compound & space group & system & theory & remark & highest zone-center phonon frequency [cm-1] \\
\hline
Mn$_4$NiPd$_3$ & P4/mmm & - & r2SCAN & without LO-TO splitting & 250 \\
Mn$_3$Sn$_2$Ti$_6$Tl & Cmmm & - & r2SCAN & without LO-TO splitting & 301 \\
GeMg$_2$Se$_4$ & Fd$\bar{3}$m & 1.5 GPa & PBEsol & without LO-TO splitting & 318 \\
As$_4$Cd$_4$CsK$_2$Rb & C2/m & - & PBEsol & without LO-TO splitting & 204 \\